{"compound": "β-Si3N4", "space_group": "P63/m", "system": "Pd on Si's site, net spin 2 μB at charge 0 and 3 μB at charge -1", "method": "DD-r2SCAN", "remark": "the spin is unsure; such values missed their lab check", "vertical emission energy if radiative (electron capture at charge 0) [eV]": 4.43, "vertical photoionization energy (electron release from charge -1) [eV]": 5.87, "vertical emission energy if radiative (hole capture at charge -1) [eV]": 1.08, "vertical photoionization energy (hole release from charge 0) [eV]": 2.52}
{"compound": "amorphous In-Ga-Zn oxide (In:Ga:Zn = 2:3:1)", "system": "Ga atom (neighbours O at 1.80, 1.85, 1.89 and 1.89 Å; nearest metal Ga at 2.91 Å; 2.92 Å from the defect) at interstitial H (charge +1; as a hydroxyl; nearest metals Ga at 2.6 Å, Zn at 2.6 Å, Ga at 2.6 Å, Ga at 2.9 Å and Ga at 3.3 Å)", "method": "DFT (r2SCAN)", "remark": "such values missed their lab check; a learned potential made the glass; the sign means little, as η is near 1", "quadrupole coupling C_Q of ⁷¹Ga [MHz]": -13.8, "field-gradient asymmetry η": 0.99}
{"compound": "amorphous InGaZnO4 (cooled at 3 K/ps)", "system": "Zn atom (bonded to 4 O; 3.64 Å from the defect) at interstitial H (charge -1; as a hydroxyl; nearest metals Ga at 2.4 Å, Ga at 2.4 Å, Zn at 2.5 Å, In at 3.1 Å and In at 3.2 Å)", "method": "LAK on r2SCAN geometries", "remark": "such values missed their lab check; a learned potential made the glass; metals trap two of the electrons, and in HSE06 such forms are almost never as stable as charge +1; includes a lasting rearrangement of the glass", "quadrupole coupling C_Q of ⁶⁷Zn [MHz]": 21.3}
{"compound": "the reaction Mo(acac)2* → Mo(CH3C(O)CC(CH3)O)(acac)* + H* on Mo(110)", "system": "acac: acetylacetonate", "method": "RPBE//rev-vdW-DF2", "activation barrier from the adsorbed reactant [eV]": 1.02}
{"compound": "LaAuSn", "space_group": "P63mc", "system": "r2SCAN structure", "method": "hybrid DFT (HSE06)", "remark": "its Fermi surface is small, so slight doping could change this greatly", "mean Fermi velocity [×10⁵ m/s]": 5.61}
{"compound": "alpha-quartz SiO2", "space_group": "P3221, trigonal", "system": "silver-for-silicon substitution (Ag_Si), charge 0, spin 1/2, about C2 symmetry, nucleus: O with 2 Si at 1.61 Å, 2.57 Å from the atom with the most spin, mean of 2 alike", "method": "r2SCAN on HSE06 geometries", "remark": "HSE06, which gave the structure, may spread the hole too far", "quadrupole coupling eQVzz/h of ¹⁷O [MHz]": -5.12, "net spin on the atom (in its Voronoi cell) [electrons]": 0.021}
{"compound": "RuOF4···N2H4 precursor complex on the gas-phase protolysis pathway to RuO(NH2NH)F3 + HF", "system": "spin multiplicity 1", "method": "PW6B95-D3(BJ)//ωB97X-D3(BJ)", "remark": "not checked against measurements; spin-contaminated", "enthalpy at 298 K relative to the separated reactants [kJ/mol]": -105.0}
{"compound": "free-standing (100) slab of monoclinic (P21/c) ZrO2 with 6 cation layers", "system": "2 NH3 adsorbed on each surface per 28 Å² cell", "method": "HSE06 on r2SCAN+rVV10 geometries", "remark": "not checked against measurements; sensitive to the arrangement of H", "magnitude of the difference between its faces' vacuum levels [eV]": 0.00, "change in ionisation energy from the bare film (from the bulk band edge, mean of both faces) [eV]": -3.38}
{"compound": "GaN in the flat-layer P6_3/mmc-type hexagonal structure (planarity imposed), with Ca on 33.3% and Ta on 16.7% of cation sites", "system": "zero stress, one Ga24Ca16Ta8N48 special quasirandom structure (SQS)", "method": "r2SCAN+rVV10", "mean Bader charge of Ga [e]": 1.62, "mean Bader charge of Ta [e]": 2.51, "mean Bader charge of Ca [e]": 1.44, "mean Bader charge of N [e]": -1.71}
{"compound": "CoAl", "space_group": "Pm-3m", "system": "free-standing 1.26 nm diameter [111] nanowire, 54 atoms per repeat, as Al27Co27, 300 K, current along the wire", "method": "DFT-PBEsol", "remark": "not checked against measurements; functionals differ widely on its moments; the k-mesh may miscount a channel", "ballistic conductance (Fermi level shifted by -0.2 eV) [G₀]": 9.39, "ballistic conductance (Fermi level shifted by -0.1 eV) [G₀]": 6.85, "ballistic conductance (Fermi level shifted by +0.1 eV) [G₀]": 8.40, "ballistic conductance (Fermi level shifted by +0.2 eV) [G₀]": 7.24}
{"compound": "the gas-phase ion-pair formation e⁻ + RuBr2(CO)2 → RuBr(CO)2⁺ + Br⁻ + e⁻", "method": "ωB97M-V//ωB97X-D3(BJ)", "remark": "not checked against measurements", "thermochemical threshold energy at 0 K [eV]": 7.67}
{"compound": "the gas-phase reaction Si(CH3)3(N(CH3)2) → Si(CH2)(CH3)(N(CH3)2) + CH4", "method": "r2SCAN-D4//PBE0-D3(BJ)", "remark": "the same calculation in ωB97M-V missed its lab check on main-group barriers", "activation enthalpy at 298 K (one step) [kJ/mol]": 327.7}
{"compound": "polar o-Hf0.5Zr0.5O2 with 6.25% of the cations replaced by La and 1.56% of the O sites left vacant as compensation", "system": "biaxially strained (-1%) (001) film, one Hf15Zr15La2O63 special quasi-random supercell, monodomain state, direction 1 the long axis and direction 3 the polar axis, with P measured from fluorite", "method": "DFT (LDA)", "remark": "not checked against measurements", "piezoelectric constant d33,f of a clamped film (along its normal) [pm/V]": -3.96}
{"compound": "surface reaction SiHF3* → SiF3* + H* on the Si-terminated IrSi(011) surface (axes b < a < c)", "method": "RPBE//rev-vdW-DF2", "remark": "the reactant is unbound in this method, so this means little", "activation barrier from the adsorbed reactant [eV]": 0.28}
{"compound": "ion-pair production in the gas phase (e + SiH2(OSiH3) → SiH(OSiH3)⁺ + H⁻ + e)", "method": "CCSD(T)//ωB97X-D3(BJ)", "remark": "not checked against measurements", "thermochemical threshold energy at 0 K [eV]": 10.11}
{"compound": "Zn/Zr co-substituted wurtzite GaN with cation-site fractions of 25% Zn and 25% Zr", "system": "zero stress, one Ga24Zn12Zr12N48 special quasirandom structure (SQS)", "method": "hybrid DFT (HSE06)", "remark": "the same calculation in r2SCAN+rVV10 missed its lab check", "optical permittivity perpendicular to c": 5.83, "optical permittivity along c": 5.95}
{"compound": "polar orthorhombic HfO2 whose cation sites are 12.5% Al and 6.25% Si, with 3.12% of the O sites vacant to compensate", "system": "zero stress, one Hf26Al4Si2O62 special quasirandom structure (SQS)", "method": "DFT (r2SCAN)", "remark": "not checked against measurements", "lattice constant a [Å]": 5.252, "lattice constant b [Å]": 4.988, "lattice constant c [Å]": 5.020}
{"compound": "CH3C(CH)O* → CH3CO* + CH* on Ru(0001)", "method": "harmonic transition-state theory on optB88-vdW//rev-vdW-DF2", "remark": "the same calculation in rev-vdW-DF2 missed its lab check on barriers", "log10 of the forward rate constant in s⁻¹ (200 °C)": 7.4, "log10 of the forward rate constant in s⁻¹ (300 °C)": 8.2, "log10 of the forward rate constant in s⁻¹ (400 °C)": 8.8, "log10 of the backward rate constant in s⁻¹ (300 °C, per site at unit coverages)": 5.3}
{"compound": "HfZrO4", "space_group": "P-1, triclinic", "system": "tantalum interstitial defect (Ta_i), chemically ordered alloy", "method": "DD-RSH-CAM", "remark": "a lower state may be missing; spin-orbit coupling matters here, and is left out; less sure for a partly filled d or f shell; an unsure finite-size correction; this method missed its lab check", "transition level above valence band (+5/+4) [eV]": 2.77, "transition level below conduction band (+5/+4) [eV]": 3.74}
{"compound": "NH-covered Mo/Si-terminated tetragonal MoSi2(110)", "system": "slab area 1.25 × 10⁻¹⁴ cm² per cell", "method": "rev-vdW-DF2", "remark": "the surface itself rearranges", "work function (11.2 per nm²) [eV]": 2.51, "mean Bader charge per adsorbate (11.2 per nm²) [e]": -1.45}
{"compound": "zincblende AlAs", "system": "vanadium-for-aluminum substitution, neutral charge state, spin magnetic moment 2 μB", "method": "PBEsol (partly with r2SCAN force constants) + T-matrix and Boltzmann transport", "remark": "the same calculation in r2SCAN missed its lab check; leaves out scattering by the defect's spin or reorientation", "lattice thermal conductivity at 300 K (1e17 defects/cm³) [W/(m K)]": 70.5, "lattice thermal conductivity at 300 K (1e18 defects/cm³) [W/(m K)]": 70.0, "lattice thermal conductivity at 300 K (1e19 defects/cm³) [W/(m K)]": 65.6, "lattice thermal conductivity at 300 K (1e20 defects/cm³) [W/(m K)]": 44.8, "lattice thermal conductivity at 300 K (1e21 defects/cm³) [W/(m K)]": 18.8}
{"compound": "gaseous TeCl4", "system": "name: tellurium tetrachloride", "method": "B2GP-PLYP-D3(BJ)//ωB97X-D3(BJ)", "remark": "not checked against measurements", "vertical ionization energy [eV]": 10.37, "adiabatic ionization energy [eV]": 9.97, "vertical electron affinity [eV]": 1.74, "anion vertical detachment energy [eV]": 4.43}
{"compound": "3-atom Ag cluster on CH3-covered Si(111) with full coverage of one CH3 on each top-layer Si atom", "system": "lowest-energy structure found, unreacted with the surface", "method": "DFT-PBEsol", "remark": "the same calculation in r2SCAN+rVV10 missed its lab check", "binding energy per atom against isolated adatoms (positive if bound) [eV]": 1.03, "energy per atom relative to the bulk metal [eV]": 1.92, "binding energy per atom against free atoms (positive if bound) [eV]": 1.17}
{"compound": "Ir(111)-(2×2) with 0.25 ML of O in fcc sites", "system": "surface Ir atom (bonded to 9 Ir, and to C of the adsorbate; 1.0 Å below the adsorbate-free surface's top heavy atom) beside intact adsorbed dicobalt hexacarbonyl tert-butylacetylene, at a coverage of 0.98/nm²", "method": "PBEsol ΔSCF on r2SCAN+rVV10 geometries", "remark": "its lab check passed, but had no case like this; at best metastable, as a reacted form is lower", "core-level Ir 4f7/2 binding energy (from the Fermi level, calibrated to one measured line) [eV]": 60.48, "core-level Ir 4f7/2 binding-energy shift (relative to the substrate's own line) [eV]": -0.32}